At the DFT-PBEsol level, Fe13Ir3 in Pm-3m shows a phonon-limited resistivity at 300 K along the best direction of 15.91 μΩ cm, a mean spin polarisation of a current that phonons alone scatter of 14 %, a size of the mean spin polarisation of a current that phonons alone scatter of 14 % and a largest spin polarisation along any direction of a current that phonons alone scatter of 14 %.